First-principles data

We ran GGA-PBEsol on Pd5NiGe3 in Amm2, no. 38 and found that its longest distance from Ge to its first shell of neighbours is 2.765 Å.
When potassium tetrafluoroaluminate in I-4m2, no. 119 is calculated with PET-MAD-S 1.6 (machine-learned potential) (remark: without LO-TO splitting), the highest zone-center phonon frequency is 787 cm⁻¹.
When In4ClI3 in P3m1 is calculated with LDA, the lowest optical phonon at the zone centre (negative if imaginary) is 15.70 cm⁻¹.
We ran SevenNet-l3i5 (machine-learned potential) on V4AlTe8 in F-43m, no. 216 and found that its shear modulus (Hill average) is 19.22 GPa, its Young's modulus (Hill average) is 50.11 GPa, its elastic constant C11 is 61.19 GPa, its elastic constant C12 is 33.32 GPa and its elastic constant C44 is 23.83 GPa.
When a sheet of Sb (-1% biaxial strain in its plane) is calculated with MACE-MPA-0 (machine-learned potential), the energy relative to the unstrained cell is 1.819 meV/atom and the mean in-plane stress, positive in tension is -0.557 N/m.
When Hf3Si3N8 in R3 is calculated with GGA-PBEsol, the hole mass (harmonic mean over directions) is 1.549 m_e.
When LaMnP in P6_3/mmc, no. 194 is calculated with GGA-PBE, the largest spin moment on one atom is 3.040 μB.
We ran rev-vdW-DF2 on Sn3C2Ge in P3m1, no. 156 and found that its density of states within about 0.4 eV of the Fermi level is 0.216 states/eV per atom.
When ScAl3O6 in R-3 (on the lattice of GaAl3O6) is calculated with MACE-MPA-0+D3(BJ) (machine-learned potential), the bulk modulus is 228 GPa.
We ran GGA-PBE on InGaPAs in Pmm2 (+1% biaxial strain in the (100) plane) and found that its lowest optical phonon at the zone centre (negative if imaginary) is 66.12 cm⁻¹.
We ran rigid-ion Morse (force field) on BaAl2TiO6 in I-42m, no. 121 (remark: without LO-TO splitting) and found that its highest zone-center phonon frequency is 822 cm⁻¹.
When orthorhombic vanadium pentoxide in Pmmn, no. 59 is calculated with GGA-PBE, the mean electron effective mass is 3.02 electron masses.